Simulation summary

Crystal	Case	Method	Remark	log10 of the reactive sticking probability at 300 °C, assuming no blocking by the layer
CH3CH2OH(ad) → CH3CHOH(ad) + H(ad) on Cp/Rh(111) (Cp precoverage 1.9 × 10¹⁴ cm⁻²)	periodic surface cell of 1.57 square nanometres	harmonic transition-state theory on r²SCAN+rVV10//rev-vdW-DF2	the same calculation in rev-vdW-DF2 missed its lab check on clean surfaces' barriers; any barrier to entering the layer is left out; the slab's lower magnetic state isn't used	-1.3
conversion of adsorbed CH3CH(CH3)OH to adsorbed CH3CH(CH2)OH plus adsorbed hydrogen on Ru(0001) covered beforehand by 1.3 COD per nm²	1.59 nm² cell, cod: 1,5-cyclooctadiene	harmonic transition-state theory on optB88-vdW//rev-vdW-DF2	the same calculation in rev-vdW-DF2 missed its lab check on clean surfaces' barriers; any barrier to entering the layer is left out; may be too fast, as any rise to the separated fragments isn't counted	-3.9